Calculations on O8 Si1 Zr3 (space group P-43m, cubic) with GW (G0W0@PBEsol) yield a computed minimum direct band gap of 5.782 eV.